Computed values

Compound & System & Functional & Center-to-ligand d$_{min}$(Ti–N) [Å] & Longest center-to-ligand Ti–N distance [Å] & Minimum N-Ti-N angle [degrees] & Largest N–Ti–N bond angle [degrees] \\
\hline
gaseous Ti(NCO)(NMe2)3⁻ & doublet, anion of: tris(dimethylamido)(isocyanato)titanium & ωB97X-D3(BJ) & 1.964 & 2.071 & 108 & 112 \\